First-principles data

Task: estimate the GGA-PBEsol result for intermetallic FeNi5 (Cmmm).
Answer: volume 11 Å³/atom